Relaxed structures from a DFT study of Cd on Ge's site in GeSi3 (P-4m2)

They can include metastable forms and reference structures, such as a clean host or a free molecule. Learned potentials proposed many of the starting structures, and made any amorphous part.

A periodic cell (CdGe11Si36, charge -2), relaxed in r2SCAN with forces of up to 0.14 eV/Å left:
48
Lattice="-3.8855 -7.7711 -5.4926 3.8855 -7.7711 5.4926 -7.7711 3.8855 5.4926" pbc="T T T"
Si -1.954 -9.756 -2.72
Si -5.818 -5.796 -2.733
Si -1.951 -5.766 -2.71
Si -1.934 -11.696 -1.402
Si -5.815 -7.77 -1.427
Si -1.924 -7.759 -1.446
Si -5.823 -3.876 -1.373
Si -1.897 -3.845 -1.379
Ge -0.027 -11.677 0.035
Ge -7.755 -7.771 -0.002
Ge -3.857 -7.756 -0.028
Cd -11.646 -3.883 0.002
Ge -7.768 -3.861 -0.003
Ge -3.858 -3.87 0.002
Ge 0.02 -3.868 0.042
Si -3.878 -9.695 1.369
Si -0.017 -9.723 1.358
Si -7.792 -5.818 1.397
Si -3.888 -5.824 1.394
Si -0.012 -5.829 1.364
Si -7.797 -1.931 1.414
Si -3.869 -1.928 1.396
Si 0.015 -13.559 1.467
Si 0.008 -1.982 1.463
Si -5.798 -9.719 2.723
Si -1.945 -9.721 2.74
Si 1.898 -9.72 2.716
Si 1.901 -5.852 2.724
Si -5.842 -5.836 2.743
Si -1.946 -5.838 2.744
Si -5.825 -1.924 2.736
Si -1.93 -1.978 2.767
Si -5.769 -11.652 4.029
Si 1.923 -7.795 4.014
Si -5.867 -7.784 4.088
Si -1.968 -7.783 4.086
Si -5.827 -3.88 4.074
Si -1.974 -3.905 4.106
Si -5.824 0.018 4.086
Ge 0.012 -7.789 5.428
Ge -3.914 -7.77 5.487
Ge -7.778 -3.886 5.477
Ge -3.905 -3.903 5.52
Ge -0.004 -3.896 5.49
Si 0.024 -5.865 6.862
Si -3.896 -5.848 6.915
Si -3.893 -1.941 6.904
Si -1.9 -5.818 8.213

A periodic cell (CdGe11Si36), relaxed in r2SCAN with forces of up to 0.16 eV/Å left:
48
Lattice="-3.8855 -7.7711 -5.4926 3.8855 -7.7711 5.4926 -7.7711 3.8855 5.4926" pbc="T T T"
Si -1.916 -9.729 -2.691
Si -5.861 -5.812 -2.697
Si -1.908 -5.792 -2.696
Si -1.96 -11.71 -1.404
Si -5.833 -7.766 -1.364
Si -1.919 -7.759 -1.388
Si -5.806 -3.858 -1.357
Si -1.928 -3.829 -1.381
Ge -0.019 -11.762 -0.019
Ge -7.772 -7.775 0.033
Ge -3.863 -7.748 -0.008
Ge -7.748 -3.871 0
Ge -3.859 -3.875 0.019
Si -0.011 -9.768 1.379
Si -3.873 -9.698 1.377
Si -7.779 -5.817 1.413
Si -3.895 -5.825 1.415
Si -0.02 -5.784 1.382
Si -7.776 -1.93 1.411
Si -3.886 -1.926 1.413
Si -0.002 -13.584 1.576
Si 0.003 -1.949 1.572
Si -5.792 -9.725 2.714
Si -1.943 -9.724 2.736
Si -1.949 -5.824 2.743
Si 1.9 -5.843 2.709
Si -5.843 -5.835 2.757
Si -5.833 -1.927 2.752
Si -1.967 -1.949 2.798
Si -5.741 -11.655 4.039
Si 1.868 -7.792 4.021
Si -5.845 -7.799 4.082
Si -1.968 -7.778 4.084
Si -5.826 -3.883 4.088
Si -1.96 -3.909 4.121
Si -5.803 0.03 4.087
Ge -0.018 -7.794 5.442
Ge -3.906 -7.777 5.479
Ge -7.759 -3.883 5.497
Ge -3.898 -3.897 5.511
Ge -0.002 -3.892 5.495
Ge -7.752 0.103 5.474
Si 0.015 -5.861 6.866
Si -3.882 -5.848 6.903
Si -3.89 -1.957 6.918
Si -5.854 -5.839 8.187
Si -1.902 -5.818 8.202
Cd -3.886 -3.879 10.914

A periodic cell (CdGe11Si36, charge +2), relaxed in r2SCAN:
48
Lattice="-3.8855 -7.7711 -5.4926 3.8855 -7.7711 5.4926 -7.7711 3.8855 5.4926" pbc="T T T"
Cd -3.869 -7.759 -5.437
Si -1.906 -9.727 -2.653
Si -5.866 -5.812 -2.675
Si -1.901 -5.79 -2.655
Si -5.835 -7.767 -1.356
Si -1.922 -7.757 -1.353
Si -5.892 -3.861 -1.356
Si -1.921 -11.689 -1.35
Si -1.971 -3.845 -1.33
Ge -3.877 -7.746 0.008
Ge -7.889 -3.876 0.044
Ge -3.93 -3.876 0.043
Si -3.864 -9.707 1.374
Si 0.003 -9.739 1.409
Si -7.804 -5.839 1.419
Si -3.898 -5.825 1.428
Si -0.011 -5.796 1.411
Si -7.798 -1.916 1.413
Si -3.879 -1.937 1.428
Si 0.008 -13.5 1.627
Si 0.01 -2.036 1.62
Si -5.833 -9.676 2.656
Si -1.941 -9.734 2.737
Si -5.851 -5.828 2.744
Si -5.844 -1.935 2.736
Si -1.94 -5.819 2.75
Si -1.974 -1.957 2.817
Si -5.778 -11.663 3.879
Si 1.906 -7.778 3.882
Si -5.815 -7.785 4.069
Si -1.902 -7.785 4.062
Si -5.832 -3.882 4.078
Si -1.95 -3.913 4.134
Si -5.843 0.01 4.078
Ge -3.852 -7.797 5.443
Ge -7.735 -7.849 5.493
Ge 0.095 -7.795 5.471
Ge -7.746 -3.877 5.501
Ge -3.908 -3.899 5.486
Ge 0.003 -3.896 5.498
Ge -3.911 0.019 5.481
Ge -7.767 0.078 5.489
Si -3.884 -5.864 6.84
Si -3.894 -1.934 6.844
Si 0.044 -5.843 6.871
Si -1.934 -5.881 8.149
Si -5.806 -5.899 8.178
Si -5.818 -1.884 8.18

A periodic cell (CdGe11Si36, charge +2, atomic moments summing to 0.9 μB), relaxed in r2SCAN:
48
Lattice="-3.8855 -7.7711 -5.4926 3.8855 -7.7711 5.4926 -7.7711 3.8855 5.4926" pbc="T T T"
Si -5.857 -5.824 -2.716
Si -1.951 -11.683 -1.382
Si -5.825 -7.774 -1.384
Si -1.942 -7.771 -1.391
Si -5.826 -3.864 -1.376
Si -1.954 -3.862 -1.383
Ge -3.879 -7.758 -0.006
Ge -7.764 -3.885 0.029
Ge -3.884 -3.887 0.01
Si -3.875 -9.707 1.383
Si -0.012 -9.715 1.407
Si -7.772 -5.843 1.408
Si -3.89 -5.83 1.404
Si -0.012 -5.824 1.403
Si -7.768 -1.922 1.404
Si -3.888 -1.945 1.402
Si -0.001 -2.085 1.546
Si -0.001 -13.463 1.552
Si -5.825 -9.687 2.703
Si -1.948 -9.721 2.741
Si -5.83 -5.829 2.74
Si -1.948 -5.821 2.737
Si -5.828 -1.943 2.734
Si -9.689 -5.839 2.775
Si -9.68 -1.935 2.771
Si -1.972 -1.95 2.77
Si -5.689 -11.655 3.971
Si 1.809 -7.772 3.965
Si -5.816 -7.773 4.077
Si -1.951 -7.771 4.073
Si -5.826 -3.886 4.075
Si -1.954 -3.907 4.108
Si -5.811 -0.002 4.075
Ge -7.759 0.019 5.443
Ge -7.762 -7.79 5.455
Ge -3.882 -7.777 5.474
Ge -0.013 -7.78 5.488
Ge -7.759 -3.882 5.467
Ge -3.898 -3.891 5.483
Ge -0.01 -3.88 5.487
Ge -3.886 0.002 5.488
Cd -7.766 3.883 5.49
Si -3.883 -5.837 6.87
Si 0.013 -5.825 6.878
Si -3.885 -1.949 6.872
Si -5.822 -5.868 8.19
Si -1.939 -5.855 8.194
Si -5.829 -1.905 8.191

A periodic cell (CdGe11Si36, charge -1, atomic moments summing to 0.5 μB), relaxed in r2SCAN with forces of up to 0.15 eV/Å left:
48
Lattice="-3.8855 -7.7711 -5.4926 3.8855 -7.7711 5.4926 -7.7711 3.8855 5.4926" pbc="T T T"
Si -1.93 -9.741 -2.709
Si -5.842 -5.803 -2.717
Si -1.925 -5.781 -2.706
Si -1.945 -11.702 -1.409
Si -5.825 -7.768 -1.401
Si -1.92 -7.76 -1.42
Si -5.814 -3.866 -1.371
Si -1.913 -3.839 -1.385
Ge -0.022 -11.725 0.002
Ge -7.764 -7.774 0.011
Ge -3.86 -7.753 -0.022
Ge -7.757 -3.866 -0.007
Ge -3.858 -3.874 0.007
Si -0.013 -9.751 1.364
Si -3.876 -9.698 1.368
Si -7.784 -5.818 1.398
Si -3.892 -5.826 1.4
Si -0.015 -5.804 1.367
Si -7.785 -1.93 1.404
Si -3.878 -1.927 1.398
Si 0.007 -13.576 1.522
Si 0.007 -1.967 1.515
Si -5.796 -9.72 2.713
Si -1.944 -9.722 2.733
Si 1.908 -9.725 2.702
Si -5.843 -5.834 2.746
Si -1.947 -5.83 2.738
Si 1.9 -5.845 2.711
Si -5.83 -1.926 2.739
Si -1.951 -1.964 2.778
Si -5.753 -11.652 4.026
Si 1.89 -7.791 4.009
Si -5.855 -7.792 4.079
Si -1.968 -7.78 4.08
Si -5.827 -3.881 4.077
Si -1.967 -3.907 4.108
Si -5.813 0.024 4.08
Ge -0.005 -7.792 5.431
Ge -3.911 -7.772 5.478
Ge -7.768 -3.887 5.485
Ge -3.901 -3.901 5.512
Ge -0.002 -3.893 5.486
Ge -7.751 0.06 5.5
Si 0.019 -5.862 6.857
Si -3.888 -5.848 6.905
Si -3.893 -1.949 6.905
Si -1.9 -5.818 8.203
Cd -3.883 -3.886 10.941

A periodic cell (CdGe11Si36, charge +1, atomic moments summing to 0.5 μB), relaxed in r2SCAN with forces of up to 0.14 eV/Å left:
48
Lattice="-3.8855 -7.7711 -5.4926 3.8855 -7.7711 5.4926 -7.7711 3.8855 5.4926" pbc="T T T"
Si -1.907 -9.731 -2.671
Si -5.863 -5.809 -2.688
Si -1.901 -5.787 -2.674
Si -1.942 -11.701 -1.375
Si -5.829 -7.767 -1.366
Si -1.918 -7.758 -1.376
Si -5.859 -3.86 -1.35
Si -1.953 -3.836 -1.35
Ge -7.779 -7.763 0.01
Ge -3.867 -7.748 -0.003
Ge -7.828 -3.87 0.026
Ge -3.899 -3.875 0.032
Si -0.008 -9.762 1.393
Si -3.871 -9.7 1.38
Si -7.789 -5.828 1.417
Si -3.896 -5.826 1.422
Si -0.019 -5.786 1.39
Si -7.785 -1.918 1.414
Si -3.88 -1.929 1.42
Si 0.007 -13.55 1.602
Si 0.011 -1.986 1.593
Si -5.817 -9.696 2.688
Si -1.943 -9.731 2.739
Si -1.944 -5.82 2.746
Si -5.836 -1.929 2.743
Si -5.845 -5.831 2.752
Si -1.969 -1.955 2.805
Si 1.899 -7.784 3.941
Si -5.765 -11.661 3.958
Si -5.828 -7.79 4.079
Si -1.925 -7.781 4.073
Si -5.83 -3.881 4.083
Si -1.958 -3.912 4.129
Si -5.823 0.018 4.087
Ge -7.762 -7.87 5.484
Ge -3.871 -7.786 5.456
Ge 0.05 -7.795 5.45
Cd 3.881 -7.765 5.487
Ge -7.754 -3.884 5.5
Ge -3.905 -3.898 5.503
Ge -0.002 -3.89 5.499
Ge -7.761 0.097 5.486
Si -3.883 -5.859 6.874
Si 0.03 -5.854 6.866
Si -3.896 -1.944 6.883
Si -5.834 -5.876 8.179
Si -1.918 -5.855 8.176
Si -5.852 -1.916 8.186

A periodic cell (CdGe11Si36, charge +1, atomic moments summing to 1.4 μB), relaxed in r2SCAN:
48
Lattice="-3.8855 -7.7711 -5.4926 3.8855 -7.7711 5.4926 -7.7711 3.8855 5.4926" pbc="T T T"
Cd -3.879 -7.773 -5.455
Si -1.929 -9.729 -2.712
Si -5.846 -5.817 -2.712
Si -1.921 -5.812 -2.712
Si -1.945 -11.674 -1.375
Si -5.821 -7.772 -1.391
Si -1.94 -7.77 -1.394
Si -5.831 -3.869 -1.377
Si -1.948 -3.868 -1.375
Ge -7.766 -7.769 0.002
Ge -3.877 -7.758 0.002
Ge -7.768 -3.882 0.042
Ge -3.886 -3.885 0.02
Si -3.876 -9.704 1.389
Si -0.01 -9.703 1.406
Si -7.774 -5.842 1.415
Si -3.887 -5.829 1.409
Si -0.01 -5.833 1.404
Si -7.773 -1.926 1.414
Si -3.886 -1.948 1.412
Si 0.003 -13.457 1.521
Si -0.001 -2.089 1.52
Si -5.824 -9.684 2.721
Si -5.828 -1.944 2.749
Si -1.947 -9.716 2.753
Si -5.829 -5.828 2.75
Si -1.945 -5.826 2.751
Si -1.964 -1.957 2.779
Si -5.697 -11.652 3.981
Si 1.82 -7.774 3.979
Si -5.822 -7.767 4.09
Si -1.95 -7.772 4.084
Si -5.827 -3.887 4.086
Si -1.957 -3.903 4.112
Si -5.816 -0.004 4.088
Ge -7.766 -7.755 5.484
Ge -3.883 -7.777 5.491
Ge -0.009 -7.781 5.506
Ge -7.765 -3.881 5.484
Ge -3.899 -3.894 5.501
Ge -0.011 -3.881 5.501
Ge -7.762 -0.011 5.475
Si -3.886 -5.838 6.885
Si 0.014 -5.825 6.888
Si -3.886 -1.945 6.881
Si -5.827 -5.864 8.213
Si -1.938 -5.853 8.216
Si -5.831 -1.911 8.213

A periodic cell (CdGe23Si72), relaxed in r2SCAN with forces of up to 0.10 eV/Å left:
96
Lattice="7.7711 0 -10.9852 3.8855 11.6566 -5.4926 7.7711 3.8855 10.9852" pbc="T T T"
Si 9.741 9.737 -13.747
Si 9.741 7.762 -12.404
Si 9.721 11.668 -12.385
Si 13.599 11.656 -12.389
Ge 11.669 7.767 -10.983
Ge 11.658 11.653 -10.982
Si 7.772 5.807 -9.599
Si 11.651 5.82 -9.584
Si 7.803 9.686 -9.634
Si 11.669 9.712 -9.582
Si 15.537 13.591 -9.609
Si 7.729 1.986 -9.472
Si 9.711 9.714 -8.257
Si 5.796 1.987 -8.188
Si 9.7 1.957 -8.216
Si 5.831 5.821 -8.244
Si 9.706 5.815 -8.249
Si 13.612 9.713 -8.24
Si 5.919 11.553 -6.989
Si 5.801 3.903 -6.854
Si 9.719 3.89 -6.876
Si 5.843 7.759 -6.903
Si 9.704 7.774 -6.924
Si 13.598 7.769 -6.906
Si 9.725 11.646 -6.892
Si 13.613 11.661 -6.897
Ge 7.765 3.885 -5.487
Ge 11.659 3.896 -5.489
Ge 3.907 7.784 -5.492
Ge 7.778 7.766 -5.5
Ge 11.636 7.791 -5.535
Ge 7.768 11.637 -5.492
Ge 11.672 11.655 -5.496
Ge 15.559 11.662 -5.495
Si 3.871 1.925 -4.079
Si 7.768 1.942 -4.085
Si 3.886 5.829 -4.07
Si 7.771 5.83 -4.088
Si 11.628 5.869 -4.133
Si 7.797 9.7 -4.082
Si 11.668 9.714 -4.1
Si 15.545 9.716 -4.095
Si 11.661 13.604 -4.097
Si 15.57 13.62 -4.11
Si 3.987 9.631 -3.995
Si 9.719 1.943 -2.752
Si 9.712 5.832 -2.755
Si 13.545 5.86 -2.811
Si 13.605 9.709 -2.753
Si 9.707 13.592 -2.764
Si 13.619 13.607 -2.765
Si 5.817 1.933 -2.742
Si 1.944 5.82 -2.749
Si 5.835 5.828 -2.74
Si 5.886 9.675 -2.688
Si 9.734 9.704 -2.749
Si 13.536 3.929 -1.528
Si 1.928 3.86 -1.394
Si 5.816 3.88 -1.403
Si 9.704 3.893 -1.408
Si 5.87 7.744 -1.357
Si 9.724 7.768 -1.401
Si 13.598 7.765 -1.411
Si 9.716 11.655 -1.415
Si 13.607 11.661 -1.421
Ge 3.876 3.875 -0.005
Ge 7.766 3.886 -0.01
Ge 11.666 3.901 -0.032
Cd 15.515 3.916 -0.016
Ge 15.526 7.744 0.003
Ge 7.807 7.759 0.031
Ge 11.661 7.772 -0.002
Ge 7.768 11.648 -0.019
Ge 15.562 11.638 -0.036
Ge 11.662 11.654 -0.018
Ge 15.54 15.537 -0.003
Si 3.862 1.935 1.401
Si 7.782 5.819 1.414
Si 11.663 5.831 1.4
Si 7.787 9.723 1.407
Si 11.662 9.721 1.399
Si 11.655 13.596 1.383
Si 5.829 5.82 2.738
Si 9.725 5.828 2.748
Si 13.632 13.548 2.674
Si 9.698 13.609 2.708
Si 9.727 9.734 2.752
Si 5.822 3.88 4.082
Si 9.722 3.889 4.084
Si 9.716 7.782 4.088
Si 9.729 11.688 4.093
Ge 7.772 3.881 5.476
Ge 7.77 7.772 5.482
Ge 11.634 7.789 5.522
Si 7.751 5.827 6.881
Si 9.677 5.799 8.244

A periodic cell (CdGe23Si72, charge -1, atomic moments summing to 0.5 μB), relaxed in r2SCAN:
96
Lattice="7.7711 0 -10.9852 3.8855 11.6566 -5.4926 7.7711 3.8855 10.9852" pbc="T T T"
Si 9.733 9.722 -13.739
Si 9.716 7.766 -12.398
Si 9.717 11.671 -12.391
Si 13.593 11.657 -12.403
Ge 7.758 3.887 -10.96
Ge 7.785 7.772 -11.004
Ge 11.659 7.772 -10.991
Ge 11.659 11.658 -10.99
Si 7.775 5.842 -9.59
Si 11.655 5.829 -9.585
Si 7.785 9.707 -9.616
Si 11.661 9.719 -9.582
Si 15.535 13.582 -9.606
Si 7.759 1.994 -9.5
Si 5.862 9.693 -8.279
Si 9.71 9.716 -8.252
Si 5.826 1.982 -8.209
Si 9.702 1.974 -8.214
Si 5.832 5.825 -8.243
Si 9.713 5.829 -8.242
Si 13.608 9.71 -8.242
Si 5.923 11.598 -6.953
Si 5.805 3.902 -6.867
Si 9.737 3.902 -6.871
Si 5.832 7.771 -6.9
Si 9.702 7.782 -6.908
Si 13.603 7.772 -6.893
Si 9.745 11.655 -6.89
Si 13.619 11.657 -6.893
Ge 3.889 0 -5.498
Ge 3.878 3.892 -5.471
Ge 7.77 3.89 -5.494
Ge 11.666 3.9 -5.473
Ge 3.894 7.763 -5.487
Ge 7.768 7.774 -5.496
Ge 11.64 7.787 -5.521
Ge 7.801 11.651 -5.506
Ge 11.683 11.66 -5.495
Ge 15.562 11.661 -5.496
Si 3.878 1.937 -4.086
Si 7.771 1.948 -4.086
Si 3.88 5.821 -4.079
Si 7.771 5.836 -4.086
Si 11.644 5.869 -4.109
Si 7.778 9.718 -4.087
Si 11.666 9.718 -4.094
Si 15.549 9.719 -4.09
Si 11.657 13.606 -4.087
Si 15.559 13.618 -4.103
Si 3.937 9.633 -4.023
Si 13.558 5.836 -2.777
Si 9.721 9.708 -2.753
Si 9.703 13.594 -2.754
Si 13.614 13.6 -2.757
Si 1.94 1.919 -2.739
Si 5.824 1.941 -2.744
Si 9.717 1.943 -2.749
Si 1.946 5.818 -2.742
Si 5.827 5.829 -2.743
Si 9.713 5.831 -2.748
Si 5.851 9.683 -2.716
Si 13.606 9.703 -2.748
Si 13.524 3.896 -1.487
Si 1.919 3.868 -1.39
Si 5.809 3.887 -1.397
Si 9.688 3.889 -1.397
Si 5.859 7.758 -1.369
Si 9.723 7.773 -1.396
Si 13.608 7.76 -1.401
Si 9.712 11.653 -1.405
Si 13.603 11.657 -1.408
Ge 3.868 3.88 -0.004
Ge 7.751 3.885 -0.006
Ge 11.64 3.895 -0.033
Cd 15.524 3.912 -0.026
Ge 7.795 7.756 0.024
Ge 11.667 7.764 0
Ge 7.753 11.648 -0.024
Ge 11.657 11.662 -0.002
Si 3.865 1.939 1.405
Si 7.783 5.82 1.418
Si 11.671 5.825 1.405
Si 7.78 9.721 1.402
Si 11.659 9.717 1.401
Si 11.654 13.606 1.41
Si 5.829 5.826 2.744
Si 9.73 5.825 2.749
Si 9.719 9.723 2.75
Si 9.681 13.604 2.717
Si 5.825 3.885 4.09
Si 9.719 3.886 4.089
Si 9.717 7.777 4.096
Si 9.728 11.675 4.089
Ge 7.773 3.881 5.486
Ge 7.774 7.762 5.499
Si 7.762 5.82 6.906

A periodic cell (CdGe23Si72, charge -2), relaxed in r2SCAN:
96
Lattice="7.7711 0 -10.9852 3.8855 11.6566 -5.4926 7.7711 3.8855 10.9852" pbc="T T T"
Si 9.73 9.681 -13.717
Si 9.698 7.759 -12.377
Si 13.577 11.646 -12.416
Si 9.716 11.656 -12.406
Ge 7.775 7.768 -10.981
Ge 11.66 7.764 -10.988
Ge 7.788 11.66 -10.984
Ge 11.65 11.654 -10.987
Ge 7.769 3.901 -10.943
Si 11.651 5.827 -9.575
Si 7.761 5.85 -9.578
Si 7.776 9.705 -9.607
Si 11.657 9.708 -9.582
Si 15.538 13.573 -9.603
Si 7.772 1.998 -9.526
Si 5.862 9.729 -8.253
Si 5.844 1.979 -8.219
Si 9.701 1.974 -8.22
Si 5.832 5.843 -8.222
Si 9.706 5.829 -8.23
Si 9.709 9.73 -8.248
Si 13.604 9.714 -8.238
Si 5.811 3.903 -6.881
Si 9.742 3.892 -6.869
Si 5.816 7.792 -6.888
Si 9.702 7.787 -6.912
Si 13.596 7.771 -6.894
Si 5.884 11.653 -6.94
Si 9.743 11.659 -6.877
Si 13.627 11.661 -6.896
Ge 3.889 3.888 -5.485
Ge 7.774 3.889 -5.494
Ge 11.667 3.903 -5.458
Ge 3.885 7.753 -5.457
Ge 7.766 7.774 -5.492
Ge 11.636 7.785 -5.51
Ge 7.786 11.654 -5.515
Ge 11.691 11.657 -5.491
Ge 15.563 11.655 -5.485
Si 7.769 1.943 -4.089
Si 3.887 1.953 -4.104
Si 3.877 5.806 -4.085
Si 7.765 5.828 -4.085
Si 11.66 5.865 -4.089
Si 7.756 9.718 -4.088
Si 11.657 9.713 -4.086
Si 15.544 9.708 -4.081
Si 11.657 13.598 -4.084
Si 15.559 13.606 -4.088
Si 3.883 9.655 -4.043
Si 1.972 1.924 -2.754
Si 9.716 1.948 -2.75
Si 5.825 1.936 -2.746
Si 1.944 5.817 -2.731
Si 5.821 5.828 -2.736
Si 9.711 5.827 -2.745
Si 13.576 5.823 -2.748
Si 5.809 9.677 -2.737
Si 9.705 9.712 -2.747
Si 13.597 9.704 -2.734
Si 13.609 13.6 -2.749
Si 13.536 3.884 -1.454
Si 1.921 3.868 -1.398
Si 5.804 3.88 -1.401
Si 9.686 3.885 -1.389
Si 5.856 7.765 -1.379
Si 9.715 7.767 -1.397
Si 13.614 7.76 -1.39
Si 9.705 11.657 -1.404
Si 13.599 11.657 -1.4
Ge 3.864 3.881 0.004
Ge 7.741 3.883 0
Ge 11.639 3.886 -0.023
Cd 15.538 3.887 0.001
Ge 7.785 7.753 0.03
Ge 11.662 7.77 0.005
Ge 7.739 11.643 -0.027
Ge 11.651 11.662 0.004
Si 3.869 1.932 1.404
Si 7.782 5.812 1.425
Si 11.675 5.819 1.405
Si 7.777 9.715 1.405
Si 11.663 9.716 1.41
Si 11.659 13.601 1.419
Si 5.818 1.945 2.744
Si 9.684 13.61 2.73
Si 5.827 5.822 2.753
Si 9.733 5.821 2.753
Si 9.718 9.724 2.756
Si 5.828 3.882 4.103
Si 9.726 3.882 4.099
Si 9.716 7.771 4.092
Si 9.732 11.672 4.093
Ge 7.778 3.884 5.5
Ge 7.77 7.762 5.499
Si 7.772 5.823 6.914

A periodic cell (CdGe23Si72, charge -1, atomic moments summing to 0.5 μB), relaxed in r2SCAN:
96
Lattice="7.7711 0 -10.9852 3.8855 11.6566 -5.4926 7.7711 3.8855 10.9852" pbc="T T T"
Si 9.715 9.7 -13.713
Si 9.707 7.755 -12.384
Si 13.597 11.647 -12.397
Si 9.711 11.658 -12.387
Ge 7.763 3.864 -10.968
Ge 7.775 7.755 -10.993
Ge 11.658 7.767 -10.986
Ge 11.658 11.654 -10.989
Si 7.767 5.826 -9.586
Si 11.656 5.82 -9.584
Si 7.781 9.7 -9.608
Si 11.662 9.711 -9.584
Si 15.534 13.584 -9.604
Si 7.764 1.992 -9.477
Si 5.861 9.714 -8.268
Si 9.713 9.72 -8.251
Si 5.818 1.969 -8.206
Si 9.721 1.961 -8.211
Si 5.83 5.833 -8.238
Si 9.711 5.826 -8.241
Si 13.608 9.715 -8.241
Si 5.909 11.635 -6.953
Si 5.816 3.906 -6.881
Si 9.735 3.896 -6.875
Si 5.83 7.784 -6.904
Si 9.702 7.78 -6.914
Si 13.604 7.773 -6.897
Si 9.749 11.656 -6.893
Si 13.624 11.659 -6.899
Ge 3.888 0.001 -5.492
Ge 3.889 3.902 -5.489
Ge 7.773 3.884 -5.494
Ge 11.669 3.899 -5.476
Ge 3.894 7.795 -5.488
Ge 7.769 7.773 -5.495
Ge 11.641 7.788 -5.52
Ge 7.801 11.651 -5.518
Ge 11.688 11.661 -5.496
Ge 15.561 11.662 -5.493
Si 7.772 1.939 -4.09
Si 3.891 1.958 -4.105
Si 3.881 5.841 -4.088
Si 7.771 5.828 -4.091
Si 11.645 5.863 -4.111
Si 7.772 9.718 -4.093
Si 11.663 9.714 -4.096
Si 15.547 9.713 -4.092
Si 11.66 13.6 -4.09
Si 15.555 13.611 -4.098
Si 3.906 9.662 -3.995
Si 1.966 1.925 -2.76
Si 13.565 5.833 -2.776
Si 9.716 9.714 -2.753
Si 13.61 13.604 -2.752
Si 5.828 1.942 -2.748
Si 9.716 1.947 -2.749
Si 1.944 5.817 -2.742
Si 5.827 5.833 -2.746
Si 9.712 5.832 -2.747
Si 5.844 9.683 -2.719
Si 13.604 9.706 -2.745
Si 13.521 3.901 -1.474
Si 1.93 3.863 -1.402
Si 5.808 3.885 -1.406
Si 9.683 3.889 -1.399
Si 5.854 7.755 -1.373
Si 9.72 7.773 -1.402
Si 13.602 7.758 -1.404
Si 9.715 11.654 -1.407
Si 13.601 11.655 -1.41
Ge 3.871 3.876 -0.002
Ge 7.743 3.885 -0.004
Ge 11.633 3.89 -0.029
Ge 7.792 7.759 0.024
Ge 11.662 7.767 0.003
Ge 7.761 11.648 -0.016
Ge 11.658 11.666 0.001
Si 3.877 1.929 1.398
Si 7.778 5.815 1.416
Si 11.663 5.818 1.401
Si 7.782 9.716 1.404
Si 11.66 9.716 1.399
Si 11.657 13.605 1.41
Si 5.824 1.941 2.741
Si 5.828 5.829 2.748
Si 9.686 13.616 2.722
Si 9.724 5.829 2.75
Si 9.722 9.73 2.752
Si 5.831 3.884 4.088
Si 9.72 3.886 4.089
Si 9.718 7.778 4.089
Si 9.728 11.682 4.085
Ge 7.775 3.885 5.491
Ge 7.776 7.764 5.497
Si 7.771 5.82 6.905
Cd 7.761 3.898 10.952

A periodic cell (CdGe11Si36, charge +2, net moment 2 μB), relaxed in HSE06:
48
Lattice="-3.8855 -7.7711 -5.4926 3.8855 -7.7711 5.4926 -7.7711 3.8855 5.4926" pbc="T T T"
Si -5.87 -5.826 -2.713
Si -1.963 -11.684 -1.384
Si -5.822 -7.773 -1.38
Si -1.943 -7.77 -1.387
Si -5.823 -3.863 -1.378
Si -1.959 -3.861 -1.386
Ge -3.878 -7.756 -0.002
Ge -7.758 -3.885 0.032
Ge -3.885 -3.889 0.01
Si -3.873 -9.701 1.384
Si -0.01 -9.725 1.405
Si -7.767 -5.845 1.403
Si -3.889 -5.829 1.404
Si -0.014 -5.816 1.4
Si -7.763 -1.92 1.398
Si -3.891 -1.949 1.399
Si -0.004 -13.446 1.571
Si -0.004 -2.103 1.568
Si -5.824 -9.683 2.703
Si -1.946 -9.72 2.741
Si -5.83 -5.828 2.739
Si -1.948 -5.821 2.737
Si -5.828 -1.946 2.737
Si -9.68 -5.835 2.777
Si -9.671 -1.937 2.771
Si -1.983 -1.948 2.778
Si -5.671 -11.653 3.964
Si 1.791 -7.774 3.955
Si -5.813 -7.771 4.075
Si -1.953 -7.771 4.073
Si -5.825 -3.888 4.076
Si -1.952 -3.91 4.108
Si -5.802 -0.004 4.073
Ge -7.767 -7.799 5.442
Ge -7.758 0.029 5.43
Ge -3.883 -7.774 5.474
Ge -0.019 -7.784 5.491
Ge -7.759 -3.883 5.47
Ge -3.897 -3.889 5.482
Ge -0.014 -3.876 5.494
Ge -3.884 -0.002 5.491
Si -3.878 -5.834 6.865
Si 0.007 -5.826 6.871
Si -3.883 -1.952 6.871
Si -5.816 -5.871 8.185
Si -1.94 -5.856 8.196
Si -5.829 -1.904 8.188
Cd -3.882 -3.889 10.979

A periodic cell (CdGe11Si36, charge +1, net moment 3 μB), relaxed in HSE06:
48
Lattice="-3.8855 -7.7711 -5.4926 3.8855 -7.7711 5.4926 -7.7711 3.8855 5.4926" pbc="T T T"
Cd -3.88 -7.773 -5.459
Si -1.921 -9.728 -2.71
Si -5.855 -5.818 -2.708
Si -1.949 -11.676 -1.375
Si -5.82 -7.772 -1.389
Si -1.941 -7.768 -1.395
Si -5.829 -3.871 -1.373
Si -1.944 -3.865 -1.374
Ge -3.897 -11.649 0.011
Ge -7.766 -7.773 0.004
Ge -3.876 -7.757 0.003
Ge -7.763 -3.879 0.048
Ge -3.882 -3.887 0.019
Si -3.87 -9.7 1.389
Si -0.014 -9.712 1.399
Si -7.77 -5.844 1.41
Si -3.885 -5.829 1.409
Si -0.013 -5.83 1.398
Si -7.77 -1.921 1.413
Si -3.884 -1.948 1.405
Si 0.002 -13.452 1.536
Si -0.002 -2.096 1.535
Si -5.821 -9.683 2.719
Si -5.825 -1.943 2.748
Si -1.945 -9.718 2.757
Si -5.828 -5.828 2.751
Si -1.945 -5.824 2.753
Si -1.971 -1.958 2.785
Si -9.686 -1.924 2.783
Si -5.679 -11.652 3.975
Si 1.806 -7.776 3.967
Si -5.824 -7.768 4.09
Si -1.955 -7.772 4.085
Si -5.83 -3.886 4.086
Si -1.959 -3.904 4.116
Si -5.813 -0.003 4.087
Ge -7.77 -7.767 5.481
Ge -3.888 -7.772 5.492
Ge -0.013 -7.78 5.503
Ge -7.767 -3.884 5.487
Ge -3.902 -3.893 5.502
Ge -7.759 -0.002 5.473
Si -3.886 -5.834 6.885
Si 0.012 -5.826 6.881
Si -3.885 -1.948 6.883
Si -5.831 -5.867 8.207
Si -1.938 -5.853 8.214
Si -5.834 -1.909 8.208
